isolated zirconium in 3.2-nm-thick HfO2 atop 1.6-nm-thick SiO2 by HSE06 trap levels in multiphonon rate equations with Poisson's equation => common logarithm of the drift in threshold voltage in mV -0.535